Computed values

Ti3VC2N2 in Cm, -3.6% (001) biaxial strain
functional: PBEsol
density of states within about 0.2 eV of the Fermi energy: 0.395 states/eV per atom
strain-induced change in total energy: 53.98 meV per atom
average of the two in-plane principal stresses (tension taken as positive): -27.02 GPa

CsScBr2Cl in P4/mmm, +1.5% (110) biaxial strain
functional: RPBE
density of states within about 0.2 eV of the Fermi energy: 0.809 states/eV per atom
strain-induced change in total energy: 2.597 meV per atom
average of the two in-plane principal stresses (tension taken as positive): 0.621 GPa

PtCrO2 in R-3m, on the lattice of PtCoO2
functional: PBEsol
density of states within about 0.2 eV of the Fermi energy: 0.236 states/eV per atom
near-E_F spin polarization: 15.87 %
largest local magnetic moment (spin contribution): 2.708 Bohr magnetons

AuSn2Sb2 in Aea2, +1% (001) biaxial strain
functional: r2SCAN
remark: doubtful: it relaxed to a cell whose proportions differ from the given one's by over 8%
density of states within about 0.2 eV of the Fermi energy: 0.411 states/eV per atom
average of the two in-plane principal stresses (tension taken as positive): 1.820 GPa

Sn2S2SeTe in P3m1, -2% (0001) biaxial strain
functional: PBE+D3
density of states within about 0.2 eV of the Fermi energy: 0.258 states/eV per atom
strain-induced change in total energy: 7.367 meV per atom
average of the two in-plane principal stresses (tension taken as positive): -2.187 GPa

Ag2CuSn in Pm, +3.6% axial strain along [010] at fixed cross-section
functional: LDA
density of states within about 0.2 eV of the Fermi energy: 0.295 states/eV per atom

GeInSbSe4 in R3m
functional: revPBE+D3(BJ)
density of states within about 0.2 eV of the Fermi energy: 0.356 states/eV per atom

fcc Sn, -1.2% strain applied along the [111] axis
functional: r2SCAN
density of states within about 0.2 eV of the Fermi energy: 0.494 states/eV per atom
Fermi velocity averaged over the Fermi surface: 15.99 10⁵ m/s

RuCoNiSi6 in P3m1, -1.5% biaxial strain in the (0001) plane
functional: r2SCAN+rVV10
density of states within about 0.2 eV of the Fermi energy: 0.334 states/eV per atom

NbVP2 in Imm2
functional: revTPSS
remark: doubtful
density of states within about 0.2 eV of the Fermi energy: 0.228 states/eV per atom

Ta2CrB2 in P4/mbm
functional: r2SCAN
density of states within about 0.2 eV of the Fermi energy: 0.270 states/eV per atom

Ge2SbGaTe5 in P3m1, +1.5% (0001) biaxial strain
functional: WC
remark: doubtful
density of states within about 0.2 eV of the Fermi energy: 0.239 states/eV per atom